Nb2N (P-31m), dissolved Co, rich limits set by the pure elements or spontaneous vacancies, ignoring other compounds by PBEsol on r²SCAN geometries (remark: not checked against measurements; this route is in doubt) → Q_int (equilibrium, Nb-rich, from the most stable site) 2.18 eV, Q_int (equilibrium, N-rich, from the most stable site) 3.79 eV
ZrN (Fm-3m), Ta solute, rich limits set by the pure elements or spontaneous vacancies, ignoring other compounds by RPBE on r²SCAN geometries (remark: not checked against measurements) → Q_int (equilibrium, Zr-rich, from the most stable site) 10.20 eV, Q_int (equilibrium, N-rich, from the most stable site) 12.17 eV
NiSi (Pnma), Ge solute, rich limits set by the pure elements or spontaneous vacancies, ignoring other compounds by PBEsol on r²SCAN geometries (remark: not checked against measurements) → Q_int (equilibrium, Ni-rich, from the most stable site) 5.43 eV, Q_int (equilibrium, Si-rich, from the most stable site) 4.25 eV
TaC (Fm-3m), dissolved Ni, rich limits set by the pure elements or spontaneous vacancies, ignoring other compounds by PBEsol on r²SCAN geometries (remark: not checked against measurements) → Q_int (equilibrium, Ta-rich, from the most stable site) 5.41 eV, Q_int (equilibrium, C-rich, from the most stable site) 4.98 eV
TiSi2 (Fddd), Fe solute, rich limits set by the pure elements or spontaneous vacancies, ignoring other compounds by PBEsol on r²SCAN geometries (remark: not checked against measurements) → Q_int (equilibrium, Ti-rich, from the most stable site) 2.19 eV, Q_int (equilibrium, Si-rich, from the most stable site) 3.54 eV
TaN (P-6m2), Co solute, rich limits set by the pure elements or spontaneous vacancies, ignoring other compounds by DFT (r2SCAN) (remark: not checked against measurements) → Q_int (equilibrium, Ta-rich, from the most stable site) 7.62 eV, Q_int (equilibrium, N-rich, from the most stable site) 10.28 eV
CoSi2 (Fm-3m), Ge solute, rich limits set by the pure elements or spontaneous vacancies, ignoring other compounds by RPBE on r²SCAN geometries (remark: not checked against measurements; a lower, disordered structure isn't counted; this route is in doubt) → Q_int (equilibrium, Co-rich, from the most stable site) 4.51 eV, Q_int (equilibrium, Si-rich, from the most stable site) 3.90 eV
TaSi2 (P6222), Mg solute, rich limits set by the pure elements or spontaneous vacancies, ignoring other compounds by PBEsol on r²SCAN geometries (remark: not checked against measurements) → Q_int (equilibrium, Ta-rich, from the most stable site) 5.72 eV, Q_int (equilibrium, Si-rich, from the most stable site) 5.45 eV
MoSi2 (I4/mmm), Ta solute, rich limits set by the pure elements or spontaneous vacancies, ignoring other compounds by DFT (r2SCAN) (remark: not checked against measurements; may not be converged with the cell's size; this route is in doubt) → Q_int (equilibrium, Mo-rich, from the most stable site) 8.64 eV, Q_int (equilibrium, Si-rich, from the most stable site) 10.05 eV
WSi2 (I4/mmm), Na solute, rich limits set by the pure elements or spontaneous vacancies, ignoring other compounds by DFT (r2SCAN) (remark: not checked against measurements; may not be converged with the cell's size; this route is in doubt) → Q_int (equilibrium, W-rich, from the most stable site) 7.49 eV, Q_int (equilibrium, Si-rich, from the most stable site) 7.03 eV
Ti5Si3 (P63/mcm), dissolved Na, rich limits set by the pure elements or spontaneous vacancies, ignoring other compounds by DFT (r2SCAN) (remark: not checked against measurements) → Q_int (equilibrium, Ti-rich, from the most stable site) 1.41 eV, Q_int (equilibrium, Si-rich, from the most stable site) 2.71 eV
Mo2N (I41/amd), Mn solute, rich limits set by the pure elements or spontaneous vacancies, ignoring other compounds by optB86b-vdW on r²SCAN geometries (remark: not checked against measurements; the host's order may not be its lowest; the perfect host can distort, which makes this less sure; a lower, rearranged form of the interstitial may be missing; this route is in doubt) → Q_int (equilibrium, Mo-rich, from the most stable site) 4.68 eV, Q_int (equilibrium, N-rich, from the most stable site) 4.93 eV
MoN (Pnma), Ni solute, rich limits set by the pure elements or spontaneous vacancies, ignoring other compounds by DFT (r2SCAN) (remark: not checked against measurements; the perfect host can distort, which makes this less sure; this route is in doubt) → Q_int (equilibrium, Mo-rich, from the most stable site) 5.57 eV, Q_int (equilibrium, N-rich, from the most stable site) 6.60 eV
Ti2N (P42/mnm), dissolved Pt, rich limits set by the pure elements or spontaneous vacancies, ignoring other compounds by optB86b-vdW on r²SCAN geometries (remark: not checked against measurements) → Q_int (equilibrium, Ti-rich, from the most stable site) 1.71 eV, Q_int (equilibrium, N-rich, from the most stable site) 3.45 eV
WC (P-6m2), Ru solute, rich limits set by the pure elements or spontaneous vacancies, ignoring other compounds by optB86b-vdW on r²SCAN geometries (remark: not checked against measurements) → Q_int (equilibrium, W-rich, from the most stable site) 10.33 eV, Q_int (equilibrium, C-rich, from the most stable site) 10.82 eV
TiN (Fm-3m), dissolved Ta, rich limits set by the pure elements or spontaneous vacancies, ignoring other compounds by DFT (r2SCAN) (remark: not checked against measurements; this route is in doubt) → Q_int (equilibrium, Ti-rich, from the most stable site) 12.11 eV, Q_int (equilibrium, N-rich, from the most stable site) 14.32 eV